formula; space group; case; functional; remark; result
CaMgYZn; -; (110) film, about 10 Å thick; r²SCAN; doubtful; density of electronic states g(E) within roughly 0.2 eV on either side of the Fermi level 0.735 states/eV per atom
Ag2 S1 Sn1 Te2; Cmc21; -; PBEsol; -; lowest Γ-point phonon frequency excluding acoustic modes (imaginary reported as negative) 24.70 cm⁻¹